Calculated properties

DFT (r2SCAN) predicts that Mg2V2O7 (P-1) (+1.6% uniaxial strain along [100], other dimensions held) (remark: without LO-TO splitting) has a highest zone-center phonon frequency of 1033 cm-1.

DFT (LDA) predicts that rhombohedral Rb4KH5 (#166) (remark: without LO-TO splitting) has a highest zone-center phonon frequency of 776 cm-1.